Computed values

- LaZn4 [Cmcm], (100) surface, 9.4 Å film: GGA-PBEsol work function 3.9 eV